First-principles data

When a two-dimensional crystal of Sn$_3$Ge$_5$S$_3$Se$_5$ (Pm) (1 layer) is calculated with rev-vdW-DF2, the theoretical lowest direct bandgap is 0.998 eV.

When a neutral Ge antisite on the Si site (Ge$_{Si}$) (next to 4 Ge) in Si$_3$CGe$_2$ (P3m1) (24-atom cell) is calculated with GFN1-xTB (tight binding), the density of states within about 0.4 eV of the Fermi energy is 0.118 states/eV per atom.